First-principles data

According to r²SCAN+rVV10, butanethiol adsorbed on Ru(0001), with a full layer of H in fcc hollows (1.01 nm² cell) has a closest approach of the molecule's S to any surface Ru atom of 3.38 Å and a Bader charge of the adsorbate of 0.07 e.